Simulation summary

At the DFT (r2SCAN) level, LuAg4 intermetallic (space group #87) shows a formation energy per atom of -0.20 eV per atom.